First-principles data

PBEsol, harmonic predicts that MoN6Ti5 [No. 12] has a lowest Γ-point optical phonon frequency (PBEsol, negative if imaginary) of -45 cm^-1, a PBEsol wavenumber of the highest mode at q = 0 with no LO-TO correction of 623 cm^-1, a PBEsol frequency of the softest cell-doubling mode (negative values denote imaginary modes) of -48 cm^-1, a largest imaginary phonon frequency from PBEsol (shown as negative, 0 if none) of -48 cm^-1 and a highest phonon frequency calculated with PBEsol of 628 cm^-1.
PBEsol, harmonic predicts that Li2MnNiO8Ti2 [No. 12] has a lowest Γ-point optical phonon frequency (PBEsol, negative if imaginary) of -44 cm^-1, a PBEsol wavenumber of the highest mode at q = 0 with no LO-TO correction of 646 cm^-1, a PBEsol frequency of the softest cell-doubling mode (negative values denote imaginary modes) of -54 cm^-1, a largest imaginary phonon frequency from PBEsol (shown as negative, 0 if none) of -54 cm^-1 and a highest phonon frequency calculated with PBEsol of 676 cm^-1.
PBEsol, harmonic predicts that Ni4Y3Zn2 [No. 38] (element: Zn) has a lowest Γ-point optical phonon frequency (PBEsol, negative if imaginary) of 83 cm^-1, a PBEsol wavenumber of the highest mode at q = 0 with no LO-TO correction of 236 cm^-1, a PBEsol frequency of the softest cell-doubling mode (negative values denote imaginary modes) of 49 cm^-1, a largest imaginary phonon frequency from PBEsol (shown as negative, 0 if none) of 0 cm^-1, a highest phonon frequency calculated with PBEsol of 240 cm^-1 and a PBEsol mean phonon frequency ⟨ω⟩ of 138 cm^-1.
PBEsol, harmonic gives BeCaO4Zn2 [No. 121] a lowest Γ-point optical phonon frequency (PBEsol, negative if imaginary) of 143 cm^-1, a PBEsol wavenumber of the highest mode at q = 0 with no LO-TO correction of 693 cm^-1, a PBEsol frequency of the softest cell-doubling mode (negative values denote imaginary modes) of 23 cm^-1, a largest imaginary phonon frequency from PBEsol (shown as negative, 0 if none) of -41 cm^-1 and a highest phonon frequency calculated with PBEsol of 801 cm^-1.
PBEsol, harmonic gives Hf2ScSn [No. 63] (element: Sc) a lowest Γ-point optical phonon frequency (PBEsol, negative if imaginary) of 66 cm^-1, a PBEsol wavenumber of the highest mode at q = 0 with no LO-TO correction of 198 cm^-1, a PBEsol frequency of the softest cell-doubling mode (negative values denote imaginary modes) of 24 cm^-1, a largest imaginary phonon frequency from PBEsol (shown as negative, 0 if none) of 0 cm^-1, a highest phonon frequency calculated with PBEsol of 205 cm^-1 and a PBEsol mean phonon frequency ⟨ω⟩ of 130 cm^-1.
PBEsol, harmonic gives N5Ta4 [No. 87] a lowest Γ-point optical phonon frequency (PBEsol, negative if imaginary) of 113 cm^-1, a PBEsol wavenumber of the highest mode at q = 0 with no LO-TO correction of 704 cm^-1, a PBEsol frequency of the softest cell-doubling mode (negative values denote imaginary modes) of 89 cm^-1, a largest imaginary phonon frequency from PBEsol (shown as negative, 0 if none) of 0 cm^-1, a highest phonon frequency calculated with PBEsol of 728 cm^-1 and a PBEsol mean phonon frequency ⟨ω⟩ of 375 cm^-1.
PBEsol, harmonic gives BeTe4Zn3 [No. 215] (element: Te) a lowest Γ-point optical phonon frequency (PBEsol, negative if imaginary) of 55 cm^-1, a PBEsol wavenumber of the highest mode at q = 0 with no LO-TO correction of 427 cm^-1, a PBEsol frequency of the softest cell-doubling mode (negative values denote imaginary modes) of 44 cm^-1, a largest imaginary phonon frequency from PBEsol (shown as negative, 0 if none) of 0 cm^-1, a highest phonon frequency calculated with PBEsol of 435 cm^-1 and a PBEsol mean phonon frequency ⟨ω⟩ of 162 cm^-1.
PBEsol, harmonic gives IrZr2 [No. 140] a lowest Γ-point optical phonon frequency (PBEsol, negative if imaginary) of 76 cm^-1, a PBEsol wavenumber of the highest mode at q = 0 with no LO-TO correction of 208 cm^-1, a PBEsol frequency of the softest cell-doubling mode (negative values denote imaginary modes) of -36 cm^-1, a largest imaginary phonon frequency from PBEsol (shown as negative, 0 if none) of -36 cm^-1 and a highest phonon frequency calculated with PBEsol of 236 cm^-1.